With SevenNet-l3i5 (machine-learned potential), we obtain for Ta₂NbN₃ in P-6 (remark: without LO-TO splitting) a maximum zone-center phonon frequency (no LO-TO splitting) of 667 cm⁻¹.
With DFT-PBEsol, we obtain for In2NAs in Pm a volume of 21.2 Å³ per atom.